DFT results

formula, symmetry, method, result
Al2AuPtSr, P4/nmm, r2SCAN, nearest neighbours (Pt–Al) 2.50 Å; nearest neighbours (Au–Al) 2.62 Å; nearest neighbours (Sr–Al) 3.39 Å
Sc5Si2Bi2, Cmce, r2SCAN, mean Bader charge (Sc) 1.47 e; mean Bader charge (Si) -2.06 e; mean Bader charge (Bi) -1.63 e